Calculated properties

r2SCAN predicts that the indium dopant occupying germanium site 3 in atomic plane 1, surrounded by 3 Ti, 1 Ge and 2 Si atoms, in sample 3 of the interface between Si$_{0.5}$Ge$_{0.5}$ and amorphous Ti$_{0.62}$(Si,Ge)0.38 has a volume added by the dopant of 5.44 Å³, an energy left once the dopant is taken out of 0.00018 eV and a volume change left once the dopant is taken out, in size of 0.032 Å³. r2SCAN predicts that Si-site S at the junction of amorphous Co$_{0.50}$Si$_{0.50}$ with Si (sample no. 2, layer 2, site no. 4, local environment: 1 Co, 4 Si) has a volume added by the dopant of 6.00 Å³, an energy left once the dopant is taken out of 0.00027 eV and a volume change left once the dopant is taken out, in size of 0.040 Å³. r2SCAN gives substitutional Sn on Si site 11 (6 Ti and 2 Si neighbors) in the film of the amorphous Ti$_{0.62}$Si$_{0.38}$/Si contact (sample 2) a volume added by the dopant of 9.48 Å³, an energy left once the dopant is taken out of 0.00054 eV and a volume change left once the dopant is taken out, in size of 0.16 Å³. r2SCAN gives a-Ti$_{0.62}$(Si,Ge)0.38/Si$_{0.5}$Ge$_{0.5}$ contact sample no. 4 with S_Ge at film site no. 6 (7 Ti + 2 Si coordination) a volume added by the dopant of -2.17 Å³, an energy left once the dopant is taken out of 0.00056 eV and a volume change left once the dopant is taken out, in size of 0.049 Å³. r2SCAN predicts that As for Si in plane 1 (site 1, with 3 Ti, 2 Ge and 1 Si as neighbours) at a contact of amorphous Ti0.62(Si,Ge)0.38 on Si0.5Ge0.5, sample 3 has a volume added by the dopant of 2.03 Å³, an energy left once the dopant is taken out of 0.0019 eV and a volume change left once the dopant is taken out, in size of 0.16 Å³. r2SCAN gives substitutional C on Si site 2 (3 Ni and 2 Si neighbors) in the film of the amorphous Ni$_{0.50}$Si$_{0.50}$/Si contact (sample 3) a volume added by the dopant of -6.41 Å³, an energy left once the dopant is taken out of 0.00095 eV and a volume change left once the dopant is taken out, in size of 0.37 Å³. r2SCAN predicts that B for Ge in plane 3 (site 3, with 2 Ge and 2 Si as neighbours) at a contact of amorphous Ti0.50(Si,Ge)0.50 on Si0.5Ge0.5, sample 1 has a volume added by the dopant of -11.8 Å³, an energy left once the dopant is taken out of 0.00080 eV and a volume change left once the dopant is taken out, in size of 0.088 Å³. r2SCAN gives substitutional P on Si site 1 of plane 5, with 4 Si nearest neighbors, in sample 3 of an amorphous Ti$_{0.50}$Si$_{0.50}$ contact to Si a volume added by the dopant of 0.672 Å³, an energy left once the dopant is taken out of 0.00028 eV and a volume change left once the dopant is taken out, in size of 0.17 Å³. r2SCAN predicts that Sb for Si in the film (site 6, with 4 Ti, 1 Ge and 1 Si as neighbours) at a contact of amorphous Ti0.50(Si,Ge)0.50 on Si0.5Ge0.5, sample 12 has a volume added by the dopant of 10.5 Å³, an energy left once the dopant is taken out of 0.00076 eV and a volume change left once the dopant is taken out, in size of 0.055 Å³. r2SCAN predicts that substitutional S on Si site 1, coordinated by 2 Ti and 4 Si, on the film side of the interface between Si and amorphous Ti$_{0.50}$Si$_{0.50}$ (wide sample 2) has a volume added by the dopant of -4.21 Å³, an energy left once the dopant is taken out of -0.00044 eV and a volume change left once the dopant is taken out, in size of 0.31 Å³. r2SCAN gives the Al-for-Ge substitution on the amorphous side of the Ti$_{0.50}$(Si,Ge)0.50/Si$_{0.5}$Ge$_{0.5}$ junction (sample 4, site 3, local environment: 4 Ti, 2 Ge, 1 Si) a volume added by the dopant of 1.89 Å³, an energy left once the dopant is taken out of 0.00010 eV and a volume change left once the dopant is taken out, in size of 0.39 Å³. r2SCAN predicts that B for Si in plane 4 (site 3, with 4 Si as neighbours) at a contact of amorphous Ti0.50Si0.50 on Si, sample 6 has a volume added by the dopant of -11.3 Å³, an energy left once the dopant is taken out of 0.00085 eV and a volume change left once the dopant is taken out, in size of 0.0076 Å³. r2SCAN predicts that Ge-site Se at the junction of amorphous Ti$_{0.50}$Ge$_{0.50}$ with Ge (sample no. 1, layer 2, site no. 3, local environment: 1 Ti, 4 Ge) has a volume added by the dopant of -5.56 Å³, an energy left once the dopant is taken out of 0.00055 eV and a volume change left once the dopant is taken out, in size of 0.37 Å³. r2SCAN predicts that Ga for Si in plane 1 (site 1, with 3 Ge and 1 Si as neighbours) at a contact of amorphous Ti0.50(Si,Ge)0.50 on Si0.5Ge0.5, wide sample 10 has a volume added by the dopant of -0.273 Å³, an energy left once the dopant is taken out of 0.0015 eV and a volume change left once the dopant is taken out, in size of 0.14 Å³. r2SCAN gives As for Si in plane 5 (site 3, with 4 Si as neighbours) at a contact of amorphous Ti0.50Si0.50 on Si, wide sample 2 a volume added by the dopant of -1.26 Å³, an energy left once the dopant is taken out of 0.00026 eV and a volume change left once the dopant is taken out, in size of 0.30 Å³. r2SCAN predicts that C substituting for Ge in the film of an amorphous Ti$_{0.50}$(Si,Ge)0.50 contact on Si$_{0.5}$Ge$_{0.5}$ (site 1, 3 Ti and 3 Ge neighbors, sample 2) has a volume added by the dopant of -11.2 Å³, an energy left once the dopant is taken out of 0.0066 eV and a volume change left once the dopant is taken out, in size of 1.3 Å³.